Computed values

r²SCAN predicts that Ba3SrMg2Si4O14 (space group Cm) has an E_mix (ref. Ba2MgSi2O7 and Sr2MgSi2O7, both P-421m) of 1.248 meV per atom.
r²SCAN predicts that BaSr3Mg2Si4O14 (space group Cm) has an E_mix (ref. Ba2MgSi2O7 and Sr2MgSi2O7, both P-421m) of 1.124 meV per atom.